First-principles data

Q: What does r2SCAN give for CuAlTeS (Cc)?
A: The mean longitudinal optical phonon energy is 44 meV.

Task: estimate the r2SCAN result for SrAl2C2 (P-3m1).
Answer: mean longitudinal optical phonon energy 59 meV

Task: estimate the r²SCAN+rVV10 and r²SCAN result for AlAgP2S6 (C2).
Answer: mean longitudinal optical phonon energy 34 meV

Q: What does r2SCAN give for the potassium zinc oxide K2Zn3O4 (C2/c)?
A: The mean longitudinal optical phonon energy is 50 meV.

Task: estimate the r²SCAN+rVV10 and r²SCAN result for AgGaTeS (Cc).
Answer: mean longitudinal optical phonon energy 29 meV

Task: estimate the r2SCAN result for the calcium palladium oxide Ca6PdO8 (Fm-3m).
Answer: mean longitudinal optical phonon energy 63 meV

Q: What does r²SCAN+rVV10 and r²SCAN give for BaCaAuBi intermetallic (F-43m)?
A: The mean longitudinal optical phonon energy is 15 meV.

Q: What does r2SCAN give for NaSm3SiS7 (P63)?
A: The mean longitudinal optical phonon energy is 33 meV.

Q: What does r2SCAN give for SrGeOSe2 (P212121)?
A: The mean longitudinal optical phonon energy is 24 meV.

Q: What does r²SCAN+rVV10 and r²SCAN give for Ba3Te2Se (P-3m1)?
A: The mean longitudinal optical phonon energy is 19 meV.

Task: estimate the r2SCAN result for RuAsTe (P21/c).
Answer: mean longitudinal optical phonon energy 33 meV

Task: estimate the r2SCAN result for Ag2Bi2O2SeS (P4mm).
Answer: mean longitudinal optical phonon energy 28 meV

Q: What does r²SCAN+rVV10 and r²SCAN give for the barium silver antimonide Ba2AgSb (Fm-3m)?
A: The mean longitudinal optical phonon energy is 15 meV.

Task: estimate the r2SCAN result for the barium indium oxide Ba2In2O5 (I-42m).
Answer: mean longitudinal optical phonon energy 49 meV

Q: What does r2SCAN give for Hf2N2S (Immm)?
A: The mean longitudinal optical phonon energy is 67 meV.

Q: What does r2SCAN give for Hg2Sb2O7 pyrochlore?
A: The mean longitudinal optical phonon energy is 55 meV.

Task: estimate the r²SCAN+rVV10 and r²SCAN result for the barium strontium magnesium phosphide BaSrMgP2 (Cmc21).
Answer: mean longitudinal optical phonon energy 33 meV

Q: What does r²SCAN+rVV10 and r²SCAN give for BaSrZnP2 (Cmc21)?
A: The mean longitudinal optical phonon energy is 31 meV.

Task: estimate the r2SCAN result for LiInRh4O8 (F-43m).
Answer: mean longitudinal optical phonon energy 61 meV

Task: estimate the r²SCAN+rVV10 and r²SCAN result for the rubidium praseodymium telluride RbPrTe4 (P4/nbm).
Answer: mean longitudinal optical phonon energy 16 meV

Q: What does r2SCAN give for Bi2SmO4Cl (P4/mmm)?
A: The mean longitudinal optical phonon energy is 46 meV.

Task: estimate the r²SCAN+rVV10 and r²SCAN result for Ba2MgBi2 intermetallic (Cmc21).
Answer: mean longitudinal optical phonon energy 16 meV

Task: estimate the r²SCAN+rVV10 and r²SCAN result for Ca5In2Sb6 (Pbam).
Answer: mean longitudinal optical phonon energy 22 meV

Q: What does r²SCAN+rVV10 and r²SCAN give for the lanthanum gallium selenide LaGaSe2 (Cm)?
A: The mean longitudinal optical phonon energy is 22 meV.